First-principles data

| compound | space group | case | functional | result |
|---|---|---|---|---|
| Rh3V2Mg | P4/mmm | on the lattice of MgTi2Rh3 | r2SCAN | DOS near EF (about ±0.2 eV) 0.867 states/eV per atom; DOS spin polarization near EF 85.29 %; maximum atom-resolved spin moment 1.277 Bohr magnetons; directionally averaged bare plasma frequency 3.010 eV; ab-plane unscreened plasma frequency 3.404 eV; ħω_p,c 2.000 eV |
| Mo2NbHf | Pm | on the lattice of TiNbMo2 | LDA | DOS near EF (about ±0.2 eV) 0.879 states/eV per atom; average band velocity magnitude at EF 4.918 10⁵ m/s |
| CaLu3 | P-6m2 | - | r2SCAN-L | DOS near EF (about ±0.2 eV) 1.615 states/eV per atom; average band velocity magnitude at EF 1.381 10⁵ m/s |
| AlK2F6 | P-3m1 | - | HSE06 | DOS near EF (about ±0.2 eV) 0.982 states/eV per atom |